Calculated properties

NbC in Fm-3m, Ta(Nb) center, rich limits set by the pure elements or spontaneous vacancies, ignoring other compounds by r²SCAN (remark: not checked against measurements) -> solution energy of Ta under Nb-rich conditions, relative to bulk Ta -1.45 eV, solution energy of Ta under C-rich conditions, relative to bulk Ta -1.51 eV
gaseous GaH2(OiPr), name: dihydrido(isopropoxo)gallium by binary-encounter-Bethe (BEB) theory on G0W0 levels//ωB97X-D3(BJ) (remark: this method missed its lab check) -> peak total electron-impact ionisation cross-section 14.4 Å²
SiO2 on the {0001} faces of 4H-SiC (structural model 4), C atom (bonded to 1 C at 1.61 Å and 3 Si at 1.89 to 1.94 Å; 1.3 Å from the defect's centre; 1.2 Å into the 4H-SiC from the interface at the Si face (0001) of 4H-SiC) at a regular C-C bond with added 2 H (charge 0; 0.6 Å into the 4H-SiC from the interface at the Si face (0001) of 4H-SiC) in a stack by PBEsol ΔSCF on HSE06 geometries (remark: atoms' shifts narrowly missed their lab check; one small model of the interface; the named bond stays whole, and another breaks) -> C 1s core-level shift relative to the mean binding energy inside defect-free 4H-SiC 0.68 eV, carbon 1s chemical shift excluding final-state screening, referred to the average photoemission line inside the defect-free SiC (4H polytype) 0.50 eV, C 1s binding energy shift due to final-state effects, relative to the average inside the 4H-SiC with the defect absent 0.18 eV
silicon–silicon bond cleavage of SiH3–SiH3 by F⁻ in water, modelling silicon, 4 further explicit waters, etchant at 1 mol/L, associative path by r²SCAN-D4/SMD//B3LYP-D4 (remark: this method missed its lab check) -> Gibbs free energy change from the separated reactants to the product complex at 25 °C -29.9 kJ/mol
HfZrO4 in Pc, La on Hf's site next to Ti on Hf's site, polar orthorhombic phase, Hf and Zr in alternate (001) planes, charge -1 by r²SCAN (remark: such values missed their lab check) -> initial-state O 1s core-level binding energy shift relative to the pristine crystal for an atom 1.0 Å from the defect center 0.17 eV, initial-state O 1s core-level binding energy shift relative to the pristine crystal for an atom 2.3 Å from the defect center -0.32 eV, O 1s binding energy shift from the defect-free crystal in the initial-state approximation, for one atom 2.5 Å from the defect centre (lower value of 2 site types at this distance) -0.11 eV, O 1s BE shift vs. defect-free bulk in the initial-state approximation (single atom 2.5 Å from the defect centre, higher-valued of 2 environments at this distance) 0.11 eV, initial-state O 1s core-level binding energy shift relative to the pristine crystal for an atom 2.6 Å from the defect center -0.45 eV, initial-state O 1s core-level binding energy shift relative to the pristine crystal for an atom 2.8 Å from the defect center -0.52 eV
ZrN in Fm-3m, isolated 0.23 nm thick (100) slab, 1 atomic layer, 300 K, current along [011] by RPBE on rescaled r²SCAN geometries (remark: not checked against measurements; functionals differ widely on its moments) -> ballistic conductance per unit width 3.70 G₀/nm, Sharvin conductance per unit cross section G_Sh/A 1.24 ×10¹⁵ S/m², ballistic conductance per unit area normalised by its bulk value 1.12, conductivity relative to bulk at the same constant relaxation time 0.591, percentage of ballistic conductance carried by majority-spin electrons 74 %
W/o-HfO2/W stack in short circuit ((001)-oriented Pca2_1 film, (110)-oriented metal), 10 cation planes thick, bcc W strained to fit the film, abrupt single-domain model, polarization counted from cubic fluorite by PBEsol with a finer k-mesh on r²SCAN+rVV10 geometries (remark: the same calculation in r2SCAN+rVV10 missed its lab check; includes any change in the interface's bonding) -> Δφ_Bn on switching P from pointing toward the electrode to pointing away from it -0.45 eV
the aqueous cleavage of the Si-N bond of Si(OH)3-NHSiH3 (a cluster model of silicon nitride) by acid hydrolysis with H3O⁺, 6 further explicit waters, etchant at 1 mol/L, associative path by LC-ωPBE-D3(BJ)/SMD//B3LYP-D4 (remark: this method missed its lab check) -> ΔG(separated reactants → reactant complex) at 25 °C 17.3 kJ/mol, Gibbs free energy change at 25 °C from the separated reactants to transition state 1 (Si-O bond-forming step) 41.2 kJ/mol, free energy of the adduct intermediate relative to the isolated reactants at 25 °C 17.8 kJ/mol, ΔG(TS2, Si–N cleavage + H transfer) vs. separated reactants at 25 °C 37.7 kJ/mol, Gibbs free energy change from the separated reactants to the product complex at 25 °C -35.9 kJ/mol